Computed values

Formula	Space group	Case	Theory	Remark	A_iso(⁸⁹Y) [MHz]	⁸⁹Y dipolar hyperfine coupling constant T (A∥ = A_iso + 2T) [MHz]
cubic Y2O3	Ia-3	Hf on Y's site next to a vacancy of Y, charge -1, spin 1/2, on the Y site with 6 O at a mean 2.28 Å and the Y site with 6 O at a mean 2.28 Å, about C1 symmetry, nucleus: Y with 6 O at 2.11 to 2.40 Å, 2.4 Å from the atom with the most spin	PBEsol on HSE06 geometries	this charge is never the stable one; the isotropic part lacks core polarization	4.77	-1.01